DFT results

compound & symmetry & system & method & remark & result \\
\hline
AlN & P63mc & ordered alloy with Ga on 1 of 8 Al sites, wurtzite structure, neutral Al7GaN8 cell of symmetry P3m1, in shear on (10-10) along [-12-10], other stresses relaxed & r²SCAN & - & distance between the Al-N neighbours that the load stretches most (at 0% shear strain) 1.880 Å; distance between the Al-N neighbours that the load stretches most (at 1.4% shear strain) 1.883 Å; distance between the Al-N neighbours that the load stretches most (at 3.5% shear strain) 1.888 Å; distance between the Al-N neighbours that the load stretches most (at 7% shear strain) 1.895 Å; distance between the Al-N neighbours that the load stretches most (at 10.5% shear strain) 1.903 Å; distance between the Al-N neighbours that the load stretches most (at 14% shear strain) 1.911 Å \\
Rh5Ga2As & Pbam, orthorhombic & r2SCAN cell and atomic positions, with b > a > c & PBEsol & - & product ρλ of resistivity and mean free path (constant mean free path, along a) 19.1 ×10⁻¹⁶ Ω m²; product ρλ of resistivity and mean free path (constant mean free path, along b) 20.9 ×10⁻¹⁶ Ω m²; product ρλ of resistivity and mean free path (constant mean free path, along c) 14.2 ×10⁻¹⁶ Ω m²; product ρλ of resistivity and mean free path (constant mean free path, from the conductivity's mean over directions) 17.6 ×10⁻¹⁶ Ω m² \\
a-InGaZnO (In:Ga:Zn = 2:1:3) & - & In atom (bonded to 6 O; to 5 O without the defect; 3.81 Å from the defect) at an O vacancy holding two H (charge 0; as two H on metals; the missing O was bonded to 1 In and 2 Zn; nearest metals Zn at 2.2 Å, In at 2.2 Å, Zn at 2.4 Å, In at 2.9 Å and Zn at 3.2 Å) & r²SCAN & not checked against measurements; a learned potential made the glass; with the core hole its sign may differ & initial-state In 1s binding-energy shift (relative to its element's mean in the defect-free film) 0.23 eV; initial-state In 1s binding-energy shift (relative to the same atom without the defect) -0.06 eV \\
CHCHCHCCHCH* → CHCHCHC* + C2H2* on Ru(10-11) & - & - & harmonic transition-state theory on r2SCAN+rVV10//rev-vdW-DF2 & the same calculation in rev-vdW-DF2 missed its lab check on barriers & log10 of the forward rate constant in s⁻¹ (200 °C) 4.4; log10 of the forward rate constant in s⁻¹ (300 °C) 5.9; log10 of the forward rate constant in s⁻¹ (400 °C) 7.0; log10 of the backward rate constant in s⁻¹ (300 °C, per site at unit coverages) -0.9 \\
ZrO2 & P4_2/nmc, tetragonal & Zr-site Mn & r2SCAN with HSE06 band edges & this method missed its lab check & highest stable charge 3 e; lowest stable charge -2 e \\
GaN & - & vacancy–Fe defect pair (V_N–Fe_Ga), charge +2, spin 2, about Cs symmetry, nucleus: Ga with 4 N at 1.94 to 1.96 Å, 3.2 Å from the atom with the most spin, mean of 2 alike & PBEsol on HSE06 geometries & - & net spin on the atom (in its Voronoi cell) 0.014 electrons \\
the gas-phase reaction Ge(dmamp)2 + HF → GeF(dmamp) + Hdmamp & - & dmamp: 1-dimethylamino-2-methyl-2-propoxo & PBE0-D3(BJ) & not checked against measurements; the reactants first form a complex; the barrier from the reactants' complex may be much higher & activation enthalpy at 298 K (one step, from separated reactants) -4.1 kJ/mol; activation entropy at 298 K and 1 bar (one step, from separated reactants) -148 J/(mol K) \\
H-transfer step from adsorbed CH3C(CH2)CH3 to the Ir(111) surface, CH3C(CH2)CH3* → CH3C(CH)CH3* + H* & - & - & rev-vdW-DF2 & not checked against measurements & reaction energy (each species adsorbed separately) -0.24 eV \\
initially bare a-InGaZnO4 after replacement of 1.7 O/nm² with F (2 F per O replaced) & - & in-plane supercell area: 1.16 nm2 & HSE06//r2SCAN+rVV10 & one patch of a glass that a learned potential made & shift of the vacuum level from the unmodified surface (against the potential deep in the slab) 0.15 eV \\
substitutional Ag on Si sites at the Σ11 (113)[1-10] symmetric tilt grain boundary of fluorite-type CoSi2 & - & area per solute atom of 0.94 nm² & RPBE & not checked against measurements; the fracture surfaces are metastable & Rice-Wang change in the work of separation per solute atom (negative if embrittling) (solute at its most stable site on either fracture surface) -0.72 eV \\
[CoF4(H2O)2]− in water & - & singlet state, octahedral geometry & B3LYP-D4/C-PCM with no outer waters & - & O-H bond length of the most positive H 0.974 Å; zero-point energy 155.6 kJ/mol; coordination number of Co 6 \\
TiSi & Pnma, orthorhombic & complex of one Ti atom on an Si site and one Si vacancy & r2SCAN + transition-state theory with r2SCAN vibrations & this method missed its lab check on diffusion in compounds; a lower path may exist; uses lower magnetic states in which it wasn't relaxed & log10 of the defect's own diffusion coefficient in cm²/s at 300 °C (along c) -28.4 \\
NiF on Ni/Si-terminated NiSi(111) & - & - & rev-vdW-DF2 & a bond is so stretched that an adsorbate may be little more than its pieces; some starts fell apart, so it may be short-lived & shortest bond from adsorbate Ni to surface Si 2.25 Å; shortest bond from adsorbate Ni to surface Ni 2.42 Å; shortest bond from adsorbate F to surface Si 1.71 Å \\
N2O adsorbed on a free monolayer of MoS2 & - & coverage 0.72 per nm², intact & RPBE-D3//r2SCAN+rVV10 & not checked against measurements & adsorption energy (negative if bound) -0.17 eV \\
GeAsSe & Pnna, orthorhombic & Se-site B, under the most favourable growth conditions for the dopant, Δμ_B = -0.23 eV and Δμ_Se = -0.5 eV relative to the elemental phases & r2SCAN+rVV10 with HSE06 band edges & not checked against measurements & formation energy with Fermi level at valence band top (charge +1) 2.57 eV; formation energy with Fermi level at valence band top (charge 0) 2.93 eV; formation energy with Fermi level at valence band top (charge -1) 4.16 eV; formation energy with Fermi level at valence band top (charge -2) 6.13 eV; formation energy with Fermi level at valence band top (charge -3) 8.35 eV; formation energy with Fermi level in mid gap 2.93 eV \\
amorphous SiO2 with 4.1 OH/nm² & - & reaction O-[C3H9Si]* + HfCp(OMe)3 → O-Hf(C5H5)(OMe)2* + [C3H9Si]OMe (HfCp(OMe)3 = (cyclopentadienyl)trimethoxohafnium) at a full inhibitor layer of (dimethylamino)trimethylsilane (bound by SiMe3(NMe2) + H* → SiC3H9* + C2H7N; 2.8 per nm²), less one molecule per cell,, 1.45 nm² surface unit cell, gas-phase pressure of 10 Pa & transition-state theory on HSE06-D3(BJ)//r2SCAN+rVV10 & not checked against measurements; an unconfirmed saddle; one patch of a glass that a learned potential made; the slab has a lower form; with estimated vibrations & log10 of the rate constant of the reaction from the adsorbed state in s⁻¹ (250 °C) -9.3 \\
amorphous TiO2 with 4.1 OH/nm² & - & reaction O-H* + HfCl4 → O-HfCl3* + HCl at a full inhibitor layer of pyridine (bound by pyridine + H* → C5H6N*; 1.4 per nm²), less one molecule per cell,, 1.46 nm² surface unit cell, gas-phase pressure of 10 Pa & transition-state theory on r2SCAN+rVV10 & not checked against measurements; one patch of a glass that a learned potential made; with estimated vibrations & Arrhenius activation energy of the reaction from the adsorbed state (250 °C) 1.30 eV; log10 of the prefactor of the reaction from the adsorbed state in s⁻¹ (250 °C) 13.1; log10 of the rate constant of the reaction from the adsorbed state in s⁻¹ (250 °C) 0.6; log10 of the reverse rate constant in s⁻¹ (250 °C) 10.9; Arrhenius activation energy of desorption of the gaseous product (250 °C) 0.37 eV; log10 of the prefactor of desorption of the gaseous product in s⁻¹ (250 °C) 15.8 \\
amorphous In-Zn-O with In:Zn = 1:3 & - & In atom (bonded to 6 O; 3.55 Å from the defect) at an O vacancy holding one H (charge +1; as H on metal; the missing O was bonded to 1 In and 3 Zn; nearest metals Zn at 1.9 Å, Zn at 1.9 Å, Zn at 2.5 Å, In at 2.7 Å and In at 3.3 Å) & r²SCAN & not checked against measurements; a learned potential made the glass; the structure isn't a minimum in HSE06; without the cell's charged background, about 0.2 eV higher per unit of positive charge; with the core hole its sign may differ & initial-state In 1s binding-energy shift (relative to its element's mean in the defect-free film) -0.05 eV; initial-state In 1s binding-energy shift (relative to the same atom without the defect) 0.08 eV \\
perovskite SrTiO3 with 4 Sr replaced by Ba in a supercell of 8 formula units & - & one quasi-random cell, (001) film clamped to the lattice of SrVO3, space group P42mc, pseudocubic axes a ≤ b & LDA & the same calculation in r2SCAN+rVV10 missed its lab check; for one orientation of the dopants; the cell is polar, so this may be a frozen ferroelectric's response; r2SCAN+rVV10 missed a lab check of how strain shifts anatase's soft mode; omits the quantum motion that keeps real SrTiO3 non-polar & soft-mode frequency along a 182 cm-1; soft-mode frequency along b 182 cm-1; soft-mode frequency along c 68 cm-1; soft-mode share of the ionic permittivity along a 0.14; soft-mode share of the ionic permittivity along b 0.14; soft-mode share of the ionic permittivity along c 0.13 \\
gaseous Sn(SiCl3)Cl3⁻ & - & doublet, anion of: trichloro(trichlorosilyl)tin & ωB97X-D3(BJ) & - & zero-point energy 0.235 eV; lowest harmonic wavenumber 17 cm-1; highest harmonic wavenumber 538 cm-1 \\
gaseous V(iPr)Cl3 & - & name: trichloro(isopropyl)vanadium & ωB97X-D3(BJ) & - & largest Cl-V-Cl angle 116 degrees \\
gaseous WO(OiPr)4 & - & - & PBE0-D3(BJ) & - & dipole moment 2.52 D; HOMO energy -7.79 eV; calculated HOMO-LUMO gap 5.91 eV; zero-point energy 1041.2 kJ/mol; standard entropy at 298 K 706 J/(mol K); harmonic wavenumber of the strongest infrared band 1021 cm-1 \\
Si & Fd-3m & under a constant hydrostatic pressure of 4 GPa, in tension along [100], other stresses relaxed, stress and strain counted from the hydrostatic state & r²SCAN & - & strain enthalpy (at 30% tensile strain) 683.6 meV/atom \\
bare Cu(111) & - & HfCl4 adsorbed on a full inhibitor layer of benzenethiol (bound by PhSH → C6H5S* + ½ H2; 5.4 per nm²), 1.48 nm² cell & rev-vdW-DF2//r2SCAN+rVV10 & not checked against measurements & molecular adsorption energy (negative if bound) -0.33 eV \\
4H-SiC & P6_3mc, hexagonal & O–Be defect pair (O_i–Be_Si), 4H polytype, charge state -2, point group Cs & HSE06 at r2SCAN's lattice & - & bond length O-C (at the defect) 1.410 Å; bond length Be-O (at the defect) 1.531 Å \\
bare W(110) & - & reaction Mo(PhEt)2 → C16H19Mo* + H* (by C-H scission; Mo(PhEt)2 = bis(ethylbenzene)molybdenum) at a full inhibitor layer of pyridine (bound by pyridine → C5H4N* + ½ H2; 4.7 per nm²), 1.48 nm² cell, gas at 10 Pa & transition-state theory on rev-vdW-DF2//r2SCAN+rVV10 & not checked against measurements; the inhibitors move aside, over an unknown barrier; with estimated vibrations & Arrhenius activation energy of the reaction from the adsorbed state (250 °C) 1.76 eV; log10 of the rate constant of the reaction from the adsorbed state in s⁻¹ (250 °C) -5.3; log10 of the reverse rate constant in s⁻¹ (250 °C) 8.2 \\
hafnon (HfSiO4) & - & Hf-site Sn, charge -2, atom: O with 1 Si at 1.60 Å, 1 Hf at 2.10 Å and 1 Sn at 2.31 Å, 2.3 Å from the defect & r2SCAN ΔSCF & such values missed their lab check & core-level O 1s binding-energy shift (relative to the perfect crystal) -1.36 eV; initial-state part of the O 1s shift (relative to the perfect crystal) -1.25 eV; final-state (screening) part of the O 1s shift (relative to the perfect crystal) -0.11 eV \\
added Ge atom in a-W2N & - & initial guess: largest voids, structure relaxed, mean across sites & RPBE on r2SCAN geometries & not checked against measurements; a learned potential made the glass; the glass settled further at some sites & solution energy (against bulk Ge) 0.78 eV \\
the gas-phase dissociative ionization e⁻ + IrI(CO)3 → IrI(CO)2 + CO⁺ + 2 e⁻ & - & - & PBE0-D3(BJ)//ωB97X-D3(BJ) & not checked against measurements & thermochemical threshold energy at 0 K 15.69 eV \\
O-vacancy defect near the interface of an amorphous Al2O3 film on amorphous InGaZnO4 & - & distance to interface 1 = 3.2 Å, in a-Al2O3, Al coordination number 4 & TASK & one site in one model; one charge is only metastable; the defect moves or rebonds away from this site; a lower structure may be missing; the same calculation in HSE06 missed its lab check & transition level above valence band of amorphous InGaZnO4 (+2/+1) 3.46 eV; transition level above valence band of amorphous InGaZnO4 (+2/0) 3.13 eV \\
loss of a C atom from COH* to the Mo(321) surface, leaving OH* + C* & - & - & r2SCAN+rVV10//rev-vdW-DF2 & not checked against measurements & reaction energy (each species adsorbed separately) -1.92 eV \\
reaction AlCpI* → Al(Cp)* + I* on Al/Ni-terminated NiAl(110) & - & - & RPBE//rev-vdW-DF2 & this method puts whole depositions too far uphill & reaction energy (each species adsorbed separately) -0.61 eV \\